| Formula | Symmetry | Case | Method | Remark | Result |
|---|---|---|---|---|---|
| CdBa₂H₆ | Fm3̄m, No. 225 | - | DFT (r2SCAN) | - | static dielectric constant ε0 20.4 |
| YMg3Pt4Sb4 | P-43m | - | hybrid DFT (HSE06) | doubtful: it includes the strain energy of another functional's geometry | mixing energy relative to MgPtSb and YPtSb in the F4̄3m structure 34.52 meV/atom |
| TiCs₂Se₃ | Cmcm, No. 63 | (010) plane strained biaxially by +1% | PET-MAD-S 1.6 (machine-learned potential) | - | E(ε) − E(0) 0.923 meV/atom; ⟨σ∥⟩ (tension positive) 0.415 GPa |
| Zn₃La | Pmmn, No. 59 | with the lattice vectors of LaAl₃ | SOGGA | - | calculated band gap Eg 0.00 eV |